DFT results

At the r2SCAN meta-GGA level, Y5In3 (#140) shows a net magnetic moment of 0.14 μB per atom. According to r2SCAN+U, Ba2Sr2Y2Cu6O13 (Fmm2) has a net magnetic moment of 0.00 μB per atom. At the r2SCAN+U level, NaLi2NpBr6 (R3) shows a net magnetic moment of 0.40 μB per atom. According to r2SCAN meta-GGA, Ba5Pu3O12 (#189) has a net magnetic moment of 0.50 μB per atom. According to r2SCAN meta-GGA, monoclinic Eu2Mo3O12 has a net magnetic moment of 0.71 μB per atom. According to r2SCAN+U, Rb2NaCrO4 (#4) has a net magnetic moment of 0.12 μB per atom. According to r2SCAN+U, NiCrSbO6 (P42nm) has a net magnetic moment of 0.00 μB per atom. According to r2SCAN+U, CsRa2Ni2F9 (R3m) has a net magnetic moment of 0.00 μB per atom. According to r2SCAN meta-GGA, PuRuSi (Pnma) has a net magnetic moment of 0.00 μB per atom. At the r2SCAN meta-GGA level, PdCrO4 (#109) shows a net magnetic moment of 0.33 μB per atom. According to r2SCAN+U, PuGeF6 (#166) has a net magnetic moment of 0.00 μB per atom. At the r2SCAN+U+rVV10 level, AgWCl6 (#2) shows a net magnetic moment of 0.12 μB per atom. According to r2SCAN+rVV10, La5GeBi2 (#55) has a net magnetic moment of 0.00 μB per atom. At the r2SCAN meta-GGA level, CaLa4N4 (#87) shows a net magnetic moment of 0.11 μB per atom. According to r2SCAN meta-GGA, Cs2LaMg3F12 (R-3m) has a net magnetic moment of 0.06 μB per atom. At the r2SCAN+U level, InVBr2F (#123) shows a net magnetic moment of 0.00 μB per atom.